## amorphous phase of In-Ga-Zn-O with 3:2:1 cation stoichiometry, H atom (neighbours In at 1.75 Å (which has 4 O); nearest O at 2.40 and 2.60 Å) at interstitial H (charge -1; as H on metal; nearest metals In at 1.8 Å, Ga at 2.5 Å, Zn at 2.7 Å, In at 3.0 Å and Ga at 3.1 Å)
r²SCAN results
remark: such values missed their lab check, which had only other elements; a learned potential made the glass; usually not the lowest form at this charge
²H QCC (C_Q): 0.053 MHz
asymmetry parameter η of the electric field gradient tensor: 0.11